formula & symmetry & case & method & result \\
\hline
intermetallic PrNiSn3 & Cmmm, no. 65 & (111)-oriented surface, no spin & r²SCAN & E$_{surf}$ 0.95 J m⁻² \\
Si$_2$OCl$_6$ & C2/c & - & r²SCAN+rVV10 & computed energy band gap 6.32 eV \\
Y$_2$Pd (012) surface & Pnma & - & r²SCAN & E$_{surf}$ 1.18 J m⁻² \\
Ca8PoS7 & R-3m & - & HSE06 & computed lowest direct bandgap 2.16 eV; bandgap calculated with spin–orbit coupling (SOC) 0.32 eV \\